VMoS₂Se₂ (P3m1), under an applied pressure of 4 GPa / rVV10 / lowest optical phonon at the zone centre (negative if imaginary): 36.37 cm⁻¹